First-principles data

SrLu2HfO6 (No. 148) (biaxially strained by +2% in the (0001) plane) was studied in DFT-r2SCAN (remark: doubtful), where its m_h* (harmonic average over directions) equals 1.702 m_e. Within rev-vdW-DF2, GeAsSe (No. 52) (remark: doubtful: the result may have an error that comes from the set-up or the analysis) is found to have a m_h* (harmonic average over directions) of 0.799 m_e. CO2 (No. 136) was studied in HISS (remark: doubtful), where its m_h* (harmonic average over directions) equals 2.772 m_e. CuCN (P6mm) was studied in HSE06+D3, where its m_h* (harmonic average over directions) equals 2.017 m_e and its median optical excitation energy equals 7.713 eV. NaBiTi2O6 (R3) (-1.2% biaxial strain in the (0001) plane) was studied in DFT-PBEsol, where its m_h* (harmonic average over directions) equals 2.117 m_e, its elastic strain energy equals 3.709 meV per atom and its mean in-plane stress σ_∥ (positive = tensile) equals -4.094 GPa. LaAlB2O6 (No. 148) was studied in DFT-HSE06 (remark: doubtful), where its m_h* (harmonic average over directions) equals 2.274 m_e. Tl3WO3F3 (No. 146) (under an applied pressure of 8 GPa) was studied in DFT-r2SCAN, where its m_h* (harmonic average over directions) equals 1.626 m_e. CF4 (No. 15) was studied in rVV10 (remark: doubtful), where its m_h* (harmonic average over directions) equals 7.862 m_e. Within vdW-DF2, MgHfO3 (No. 99) (remark: doubtful: it relaxed to a cell whose proportions differ from the given one's by over 8%) is found to have a m_h* (harmonic average over directions) of 1.991 m_e. Within GLLB-SC, PbS (No. 186) (biaxially strained by -1% in the (0001) plane) is found to have a m_h* (harmonic average over directions) of 0.463 m_e. When unstrained PbS (halite, Fm-3m) is measured, the hole mass is 0.1 m_e (density-of-states). Within rev-vdW-DF2, PbBi2Te2Se2 (P2/m) (-3% uniaxial strain along [100]) (remark: doubtful: the gap is so narrow that the bands may be inverted) is found to have a m_h* (harmonic average over directions) of 0.125 m_e. Within DFT (LDA), Ga3AlBP5 (No. 160) is found to have a m_h* (harmonic average over directions) of 0.246 m_e.